First-principles data

r²SCAN gives hexagonal ZnO (#186) (hexagonal wurtzite, tensile loading parallel to [2-1-10], cell otherwise free to deform) an interatomic distance of the most elongated Zn-O neighbor pair at 0% strain in tension of 1.973 Å, an interatomic distance of the most elongated Zn-O neighbor pair at 1% strain in tension of 1.975 Å, an interatomic distance of the most elongated Zn-O neighbor pair at 2.5% strain in tension of 1.978 Å, an interatomic distance of the most elongated Zn-O neighbor pair at 5% strain in tension of 1.985 Å, an interatomic distance of the most elongated Zn-O neighbor pair at 7.5% strain in tension of 1.993 Å and an interatomic distance of the most elongated Zn-O neighbor pair at 10% strain in tension of 2.001 Å.